Task: estimate the r²SCAN+rVV10 result for the strontium silver arsenide SrAgAs (P63/mmc).
Answer: mass per unit volume 6.12 g/cm3, energy relative to the most stable decomposition products -58 meV/atom and cohesive energy (E_coh) 3.65 eV/atom